Simulation summary

MgTiO₃, Mg_Ti× defect in a sheet, simulation box of 30 atoms by r2SCAN → height between the outermost atoms 3.040 Å, mean outward shift of the defect site's first shell of neighbours 0.095 Å, largest shift of a host atom 0.267 Å
WMoTe₄, P_Te defect (site 2 of 4) in a sheet, 12.5% P doping by PBEsol → height between the outermost atoms 4.184 Å, mean distance from the doped site to its 3 nearest neighbours 2.435 Å, change in area per atom -3.483 %
brucite MgH2O2 in P-3m1, sheet, 1 layer by PBE+D3(BJ) → height between the outermost atoms 4.006 Å, lattice constant a 3.159 Å
NaLiGaH2, (110) film, about 8 Å thick (on the ordered crystal's own axes), with K for the outermost Na by PBE → height between the outermost atoms 7.955 Å, distance from a replaced site to the nearest atom of the rest of the film 2.499 Å
Ge₂Sb₄Se₃Te₅, V_Sb× defect (site 2 of 4) in a sheet, simulation box of 28 atoms by PBEsol → height between the outermost atoms 10.54 Å, mean outward shift of the defect site's first shell of neighbours -0.132 Å, largest shift of a host atom 0.485 Å
Ti3S5Se, neutral S vacancy (site 2 of 5) in a sheet, 27-atom cell by PBEsol → height between the outermost atoms 3.122 Å, mean outward shift of the defect site's first shell of neighbours 0.306 Å, largest shift of a host atom 0.318 Å
Al₂BN₃, V_N× defect in a sheet, simulation box of 24 atoms by PBEsol → height between the outermost atoms 0.000 Å, largest shift of a host atom 0.175 Å
SnS2, neutral Sn vacancy in a sheet, 36-atom cell by PBEsol → height between the outermost atoms 3.980 Å, mean outward shift of the defect site's first shell of neighbours -0.300 Å, largest shift of a host atom 0.784 Å
Hf₂SnS₆, V_S× defect (next to 3 Hf) in a sheet, simulation box of 27 atoms by PBEsol → height between the outermost atoms 3.106 Å, mean outward shift of the defect site's first shell of neighbours 0.311 Å, largest shift of a host atom 0.511 Å
WSSe, Cr_W defect in a sheet, 25% Cr doping by PBEsol (remark: doubtful) → height between the outermost atoms 3.267 Å, mean distance from the doped site to its 6 nearest neighbours 2.379 Å, change in area per atom -1.598 %
NbMoS₃Se, Cl_S defect (site 1 of 3) in a sheet, 5.56% Cl doping by PBE → height between the outermost atoms 3.373 Å, mean distance from the doped site to its 3 nearest neighbours 2.538 Å, change in area per atom -0.029 %
In₂SeS, Sb_Se defect in a sheet, -1.2% in-plane biaxial strain, 11.1% Sb doping by PBEsol → height between the outermost atoms 5.850 Å, mean distance from the doped site to its 3 nearest neighbours 2.829 Å, change in area per atom 0.000 %
GeSSe, V_S× defect in a sheet, simulation box of 36 atoms by PBE → height between the outermost atoms 3.042 Å, mean outward shift of the defect site's first shell of neighbours 0.317 Å, largest shift of a host atom 0.321 Å
FePTe₃, P_Te× defect in a sheet, simulation box of 30 atoms by PBE → height between the outermost atoms 3.094 Å, mean outward shift of the defect site's first shell of neighbours -0.095 Å, largest shift of a host atom 0.165 Å
Sr2MgH6, (10-10) film, about 9 Å thick (on the ordered crystal's own axes), with Cl for the outermost H by PBEsol → height between the outermost atoms 9.391 Å, distance from a replaced site to the nearest atom of the rest of the film 2.581 Å
Bi₂OS₂, V_O× defect in a sheet, simulation box of 20 atoms by r2SCAN → height between the outermost atoms 11.13 Å, mean outward shift of the defect site's first shell of neighbours 0.009 Å, largest shift of a host atom 0.284 Å
GeCrTe₃, Te_Cr× defect in a sheet, simulation box of 30 atoms by r2SCAN → height between the outermost atoms 3.749 Å, mean outward shift of the defect site's first shell of neighbours 0.242 Å, largest shift of a host atom 0.244 Å
HfSnS₂Se₂, Sb_Sn defect in a sheet, 25% Sb doping by PBEsol → height between the outermost atoms 3.239 Å, mean distance from the doped site to its 6 nearest neighbours 2.657 Å, change in area per atom 0.201 %
HfS₂, Sb_S defect in a sheet, 7.14% Sb doping by PBE → height between the outermost atoms 3.494 Å, mean distance from the doped site to its 3 nearest neighbours 2.992 Å, change in area per atom 0.053 %
1T'-MoTe₂, two-dimensional structure, 2L by PBE+D3(BJ) (remark: doubtful) → height between the outermost atoms 10.87 Å, mean spacing of the layers 6.749 Å
Hf₂ZrS₄Te₂, V_Hf× defect in a sheet, simulation box of 36 atoms by r2SCAN → height between the outermost atoms 4.002 Å, mean outward shift of the defect site's first shell of neighbours 0.327 Å, largest shift of a host atom 0.923 Å
HfZrTiSe₆, V_Hf× defect in a sheet, simulation box of 36 atoms by PBE → height between the outermost atoms 3.168 Å, mean outward shift of the defect site's first shell of neighbours -0.005 Å, largest shift of a host atom 0.104 Å
Hf₂P₃I₃ in No. 6, two-dimensional structure, 2L by PBE+D3(BJ) → height between the outermost atoms 15.68 Å
Ga2TeSe, Cd substituting for Ga (next to 1 Ga and 3 Te) in a sheet, 25% Cd by r2SCAN → height between the outermost atoms 5.461 Å, mean distance from the doped site to its 4 nearest neighbours 2.772 Å, change in area per atom -2.450 %